First-principles data

a free-standing (100) film of 6 cation layers cut from polar orthorhombic (Pca21) ZrO2, polar axis c, with 2 NH3 taken up on each face per 26 Å² cell by r²SCAN+rVV10 (remark: not checked against measurements) -> mean bond length of surface oxygen with 4 cation neighbours 2.26 Å, mean QTAIM charge of surface O with 4 nearest-neighbour cations -1.36 e
unsupported (100) nanosheet comprising 6 cationic layers of orthorhombic Pca21-Hf0.5Zr0.5O2, P ∥ c, alternating Hf/Zr planes, 2 HCl(ads)/26 Å² on each face by r²SCAN+rVV10 (remark: not checked against measurements) -> mean d(M–O_4c) at the P⁻ surface 2.20 Å, avg. O Bader charge (bound to 4 cations, negative polar face) -1.34 e, average M–(μ_2-OH) bond length at the P− surface 2.07 Å, average Bader charge q_B of OH bridging 2 cations on the negatively polarised face -0.65 e
a free-standing (001) film of 6 cation layers cut from polar orthorhombic (Pca21) HfO2, polar axis c, with 1 × (O replaced by 2 Cl) on each face per 26 Å² cell, faces named by its polarization as cut by r²SCAN+rVV10 (remark: not checked against measurements; the film left that phase as it relaxed, and what it became depends on the search) -> mean bond distance from O to its 4 nearest-neighbor cations at the surface the polarization points toward 2.19 Å, average Bader charge on O atoms bonded to 4 cations at the positively polarized surface -1.36 e